According to r²SCAN with HSE06 band edges, Li on Ca's site in CaSiN2 in Pbca (site 8c at 0.24 0.51 0.57) (remark: further charges may be stable) has a unpaired electrons (charge 0) of 1 and a unpaired electrons (charge -1) of 0.00.
According to r²SCAN+rVV10, the (001) facet of barium hafnium sulfide Ba6Hf5S16 in I4/mmm (S-terminated, with Ba beneath, from the bulk band edges) has an electron affinity of 3.40 eV.